Calculated properties

manganese fluorosilicate (MnSiF$_6$) (R$\bar{3}$) by r²SCAN+U, Reuss's bound at 300 K → K$_R$ (300 K, r2SCAN+U) 18.6 GPa